Calculated properties

We ran HSE06 on CsNa2TlCl4 (space group P2/m, monoclinic) and found that its computed band gap is 4.64 eV.
We ran HSE12 on Ba5In (space group P4/mmm) (+1.2% biaxial strain in the (100) plane) and found that its lowest Γ-point phonon frequency excluding acoustic modes (imaginary reported as negative) is 20.41 cm-1.
When ordered Nb2W0.5Mo0.5 (space group P-3m1, trigonal) is calculated with PBEsol, the out-of-plane (c-axis) ρλ product is 5.899 10⁻¹⁶ Ω m².
When B3P2Sb (space group P3m1, trigonal) (-1.5% biaxial strain in the (0001) plane) is calculated with r²SCAN, the unit-cell parameter a is 3.332 angstrom, the c is 8.348 angstrom, the crystal density is 4.471 g/cm3, the avg. NN distance rNN is 1.985 angstrom, the shortest Sb nearest-neighbour distance is 2.134 angstrom and the maximum first-shell bond length around antimony is 2.296 angstrom.